Computed values

Crystal, Symmetry, System, Functional, Remark, Result
titanium disilicide (TiSi₂), Fddd, "freestanding 0.64-nm-thick (001)-oriented thin film, short axis a, long axis c, 3 layers of atoms, ordered Cl adsorption on the top surface only, areal density 5.1 at./nm², temperature 300 K, transport direction [100]", r2SCAN meta-GGA, not checked against measurements, ballistic conductance per width 4.45 G₀/nm; ballistic conductance per cross-sectional area 0.539 ×10¹⁵ S/m²; ratio to the bulk's ballistic conductance per area 0.806; ratio to the bulk's conductivity (at the same constant relaxation time) 0.369; ratio to the clean film's ballistic conductance (along the same crystal direction) 0.877
tantalum nitride (TaN), P-6m2, "freestanding 2.16-nm-thick (0001)-oriented thin film, 15 atomic planes, both outermost planes Ta, [1-100] transport at 300 K", RPBE on rescaled r2SCAN geometries, not checked against measurements; functionals differ widely on its moments, ballistic conductance per width 9.11 G₀/nm; ballistic conductance per cross-sectional area 0.323 ×10¹⁵ S/m²; ratio to the bulk's ballistic conductance per area 7.82; ratio to the bulk's conductivity (at the same constant relaxation time) 6.82
scandium trialuminide (Al₃Sc), Pm-3m, "freestanding 0.61-nm-thick (100)-oriented thin film, 3 atomic planes, Al termination on each side, ordered F adsorption on the top surface at 6 atoms nm⁻², [010] transport at 300 K", RPBE on rescaled r2SCAN geometries, not checked against measurements, ballistic conductance per width 5.35 G₀/nm; ballistic conductance per cross-sectional area 0.668 ×10¹⁵ S/m²; ratio to the bulk's ballistic conductance per area 1.16; ratio to the bulk's conductivity (at the same constant relaxation time) 0.878; ratio to the clean film's ballistic conductance (along the same crystal direction) 0.944
MoP, P-6m2, "free-standing 1.12 nm thick (10-10) film, 8 atomic layers, unlike faces with the top one P-terminated, with 9.7 Cl atoms/nm² adsorbed in an ordered layer on the top face, 300 K, current along [1-210]", PBEsol + non-self-consistent spin-orbit coupling on rescaled r2SCAN geometries, not checked against measurements; the adsorbed atoms are so close that they probably repel and overlap, ballistic conductance per width (Fermi level shifted by -0.2 eV) 8.62 G₀/nm; ballistic conductance per width (Fermi level shifted by -0.1 eV) 8.08 G₀/nm; ballistic conductance per width (Fermi level shifted by +0.1 eV) 7.94 G₀/nm; ballistic conductance per width (Fermi level shifted by +0.2 eV) 8.16 G₀/nm